First-principles data

reduced-density amorphous InGaZnO$_{4}$ (ρ = 4.75 g cm⁻³), Ga atom (neighbours O at 1.83, 1.86 and 1.89 Å; H at 1.54 Å; nearest metal Ga at 3.06 Å; 1.54 Å from the defect) at interstitial H (charge -1; as H on metal; nearest metals Ga at 1.5 Å and In at 3.3 Å) by LAK on r2SCAN geometries (remark: such values missed their lab check; a learned potential made the glass; usually not the lowest form at this charge) -> gallium-71 quadrupolar coupling C_Q -29.3 MHz, asymmetry parameter of the nuclear quadrupole interaction 0.58